DFT results

ZB indium phosphide, Sb on the In site, neutral by PBEsol (remark: from a small supercell, whose images affect the defect strongly; the force constants are rough) => Sb–P stretching force constant for the 4 nearest P neighbors 4.0 eV/Å²